{"formula": "GeS", "case": "sheet, +0.75% uniaxial strain along a shortest lattice vector", "xc": "PBE+D3", "E_vac − E_CBM [eV]": 3.3}
{"formula": "AgInSeTe", "sg": "I212121", "case": "-2.4% biaxial strain in the (001) plane", "xc": "DFT-PBE", "lattice constant a [Å]": 6.198, "cell parameter along the b axis [Å]": 6.274, "cell parameter along the c axis [Å]": 12.93, "ρ [g/cc]": 5.672, "mean NN distance [Å]": 2.697, "d_min(Te–first shell) [Å]": 2.785}
{"formula": "Ga7 P4 Sb3", "sg": "Cm", "case": "Cm ordered phase, 57% dissimilar pairs", "xc": "DFT-PBE", "ρ [g/cc]": 4.753, "mean NN distance [Å]": 2.447, "lattice constant a [Å]": 13.57, "cell parameter along the b axis [Å]": 4.106, "cell parameter along the c axis [Å]": 12.32, "conventional unit cell angle β [deg]": 95.70}
{"formula": "B4 Ga1 N4 P1", "sg": "R3m", "xc": "PET-OMat-S (machine-learned potential)", "average volume per atom [Å³ per atom]": 8}
{"formula": "ordered Ge1.5Si1.5N4", "sg": "Pm", "case": "+1.6% (010) biaxial strain", "xc": "HSE06@PBE", "computed electronic band gap [eV]": 4.5}
{"formula": "Bi1 Cl4 Cu1", "sg": "C2/m", "xc": "r2SCAN+D3(BJ)-ATM", "remark": "doubtful", "hole effective mass mh* harmonically averaged over directions [m0]": 2.596}
{"formula": "CuPt-ordered AlGaAs2", "sg": "R3m", "xc": "PW91", "remark": "doubtful: it includes the strain energy of another functional's geometry", "relative energy vs. P-4m2 ordering [meV/atom]": -0.834}
{"formula": "rock-salt cadmium sulfide", "sg": "Fm-3m", "xc": "DFT-r2SCAN", "computed lowest direct bandgap [eV]": 2.314, "measured": "CdS (wurtzite, P63mc): band gap 2.42 eV (at Γ)"}
{"formula": "WRh", "sg": "P-6m2", "xc": "SCAN", "ΔEf [eV/atom]": -0.1}
{"formula": "LuGa2AlO6", "sg": "R3", "xc": "DFT-PBE", "average electron effective mass [m0]": 0.32}
{"formula": "Cr1 Cu1 I1 N1", "sg": "R3m", "case": "under 4 GPa", "xc": "rev-vdW-DF2", "remark": "not the ground state", "net spin moment [Bohr magnetons per atom]": 0.8}
{"formula": "NiAs-type manganese selenide", "xc": "DFT-r2SCAN", "remark": "doubtful: the differences between the cells may be largely numerical noise or rounding; without LO-TO splitting", "ω_max(Γ) [cm⁻¹]": 228}